(101) facet of SiO₂ (α-cristobalite) terminated by NH₂ at an areal density of 4.9 nm⁻², band of the rock of CH2 bonded to C and N (mixed with the rock of CH3 bonded to C; the lower in wavenumber of 2 such; one mode per cell) at the reacting site after the step N-H* + Hf(NEtMe)4 → N-Hf(NEtMe)3* + HNEtMe, 1.6 nm² cell
functional: r2SCAN+rVV10
remark: not checked against measurements; one of several forms of this termination; the product may have lower forms
infrared intensity (per cell, field normal to the surface): 0.4 km/mol

clean silicon (100) surface with p(2×2) dimer buckling, band of the symmetric N-C stretch of CH3 bonded to N (mixed with the rock of CH3 bonded to N; Si-N stretch of N bonded to two C and Si; one mode per cell) at the reacting site after the step SiMe3(NMe2) → SiMe3* + NMe2*, 1.2 nm² cell
functional: DFT (PBEsol)
remark: not checked against measurements; the product may have lower forms
infrared intensity (per cell, field normal to the surface): 20 km/mol